{"compound": "amorphous InGaZnO4 cooled from the melt at 270 K/ps", "system": "O atom (neighbours In at 2.03 Å (which has 5 O), In at 2.07 Å (5 O), In at 2.10 Å (6 O); 2.58 Å from the defect) at an O vacancy holding one H (charge +1; as H on metal; the missing O was bonded to 1 In and 3 Zn; nearest metals Zn at 1.9 Å, Zn at 2.3 Å, In at 2.6 Å, Zn at 2.9 Å and Ga at 3.2 Å)", "method": "HSE06 ΔSCF on r2SCAN geometries", "remark": "not checked against measurements; a learned potential made the glass; includes a lasting rearrangement of the glass; without the cell's charged background, about 0.2 eV higher per unit of positive charge", "oxygen 1s core-level binding energy minus its mean value in the film without defects [eV]": -0.68}